crystal	symmetry	case	functional	remark	result
rutile GeO2	P42/mnm	Ga on Ge's site, in its lowest form at each charge	HSE06 hybrid DFT	not checked against measurements	change in charged-state formation energy at E_F = VBM, q = -1, hydrostatic ΔV/V = -1.5% 76 meV; change in charged-state formation energy at E_F = VBM, q = -1, hydrostatic ΔV/V = +1.5% -73 meV; ΔE_form (-2% biaxial strain, (001) plane, q = -1, E_F at VBM) 132 meV; ΔE_form (+2% biaxial strain, (001) plane, q = -1, E_F at VBM) -95 meV; change in defect formation energy at -1% strain under uniaxial stress along [100], charge state -1, Fermi level at the VBM 22 meV; change in defect formation energy at +1% strain under uniaxial stress along [100], charge state -1, Fermi level at the VBM -10 meV
bixbyite yttrium(III) oxide	-	Si substitutional on Y (Si_Y), in its lowest form at each charge	HSE06 hybrid DFT	the supercell may bias an open shell's anisotropy; not checked against measurements	change in charged-state formation energy at E_F = VBM, q = +2, hydrostatic ΔV/V = -1.5% -136 meV; change in charged-state formation energy at E_F = VBM, q = +2, hydrostatic ΔV/V = +1.5% 118 meV; ΔE_f at -2% biaxial strain in the (001) plane, lowest-energy defect orientation, q = +2, E_F = E_VBM -252 meV; ΔE_f at +2% biaxial strain in the (001) plane, lowest-energy defect orientation, q = +2, E_F = E_VBM 155 meV; change in defect formation energy at -1% strain under uniaxial stress along [110] for charge state +2, most favorable orientation, Fermi level at the VBM -72 meV; change in defect formation energy at +1% strain under uniaxial stress along [110] for charge state +2, most favorable orientation, Fermi level at the VBM 25 meV
hafnium dioxide (HfO2)	Pca2_1	complex formed by a F substitutional on O and an interstitial H atom (F_O–H_i), in its lowest form at each charge	HSE06 hybrid DFT	not checked against measurements	change in charged-state formation energy at E_F = VBM, q = -2, hydrostatic ΔV/V = -1.5% 144 meV; change in charged-state formation energy at E_F = VBM, q = -2, hydrostatic ΔV/V = +1.5% -140 meV; ΔE_form (-2% biaxial strain, (001) plane, q = -2, E_F at VBM) -3 meV; ΔE_form (+2% biaxial strain, (001) plane, q = -2, E_F at VBM) -113 meV; change in defect formation energy at -1% strain under uniaxial stress along [100], charge state -2, Fermi level at the VBM -41 meV; change in defect formation energy at +1% strain under uniaxial stress along [100], charge state -2, Fermi level at the VBM 25 meV
indium gallium zinc oxide (InGaZnO4)	P2/m	complex formed by a N substitutional on O and an interstitial F atom (N_O–F_i), with its cations ordered, in its lowest form at each charge	HSE06 hybrid DFT	the pair may not be bound; the supercell may bias an open shell's anisotropy; not checked against measurements	change in charged-state formation energy at E_F = VBM, q = -1, hydrostatic ΔV/V = -1.5% 137 meV; change in charged-state formation energy at E_F = VBM, q = -1, hydrostatic ΔV/V = +1.5% -140 meV; ΔE_form (-2% biaxial strain, (001) plane, q = -1, E_F at VBM) 372 meV; ΔE_form (+2% biaxial strain, (001) plane, q = -1, E_F at VBM) -370 meV; change in defect formation energy at -1% strain under uniaxial stress along [100], charge state -1, Fermi level at the VBM 38 meV; change in defect formation energy at +1% strain under uniaxial stress along [100], charge state -1, Fermi level at the VBM -34 meV
C	Fd-3m	interstitial C, in its lowest form at each charge	HSE06 hybrid DFT	the spin is unsure	formation energy change ΔE_form of the defect in charge state 0 for a -1.5% hydrostatic change in cell volume 468 meV; formation energy change ΔE_form of the defect in charge state 0 for a +1.5% hydrostatic change in cell volume -456 meV; formation energy relative to the unstrained crystal at -2% biaxial strain in the (001) plane, most stable orientation, defect charge 0 384 meV; formation energy relative to the unstrained crystal at +2% biaxial strain in the (001) plane, most stable orientation, defect charge 0 -1459 meV; change in defect formation energy at -1% strain under uniaxial stress along [110] for charge state 0, most favorable orientation 93 meV; change in defect formation energy at +1% strain under uniaxial stress along [110] for charge state 0, most favorable orientation -360 meV
β-gallia	C2/m	Na substitutional on Ga (Na_Ga), in its lowest form at each charge	HSE06 hybrid DFT	not checked against measurements	formation energy change ΔE_form of the defect in charge state 0 for a -1.5% hydrostatic change in cell volume 145 meV; formation energy change ΔE_form of the defect in charge state 0 for a +1.5% hydrostatic change in cell volume -154 meV; change in defect formation energy at -2% biaxial strain in the (001) plane for charge state 0 228 meV; change in defect formation energy at +2% biaxial strain in the (001) plane for charge state 0 -274 meV; strain-induced shift in formation energy for charge state q = 0, uniaxial stress along [100], ε = -1% -29 meV; strain-induced shift in formation energy for charge state q = 0, uniaxial stress along [100], ε = +1% 30 meV
wurtzite gallium(III) nitride	-	complex formed by a B substitutional on Ga and an interstitial Li atom (B_Ga–Li_i), in its lowest form at each charge	HSE06 hybrid DFT	not checked against measurements	change in charged-state formation energy at E_F = VBM, q = +1, hydrostatic ΔV/V = -1.5% -160 meV; change in charged-state formation energy at E_F = VBM, q = +1, hydrostatic ΔV/V = +1.5% 152 meV; ΔE_form (-2% biaxial strain, (001) plane, q = +1, E_F at VBM) -293 meV; ΔE_form (+2% biaxial strain, (001) plane, q = +1, E_F at VBM) 386 meV; change in defect formation energy at -1% strain under uniaxial stress along [100] for charge state +1, most favorable orientation, Fermi level at the VBM -14 meV; change in defect formation energy at +1% strain under uniaxial stress along [100] for charge state +1, most favorable orientation, Fermi level at the VBM 73 meV
B20 cobalt monosilicide	P2_13	Y substitutional on Co (Y_Co)	DFT (PBEsol)	not checked against measurements	ΔE^f (hydrostatic, ΔV/V_0 = -1.5%) 450 meV; ΔE^f (hydrostatic, ΔV/V_0 = +1.5%) -438 meV; ΔE_f at -2% biaxial strain in the (001) plane 730 meV; ΔE_f at +2% biaxial strain in the (001) plane -722 meV; change in defect formation energy at -1% strain under uniaxial stress along [100] 129 meV; change in defect formation energy at +1% strain under uniaxial stress along [100] -129 meV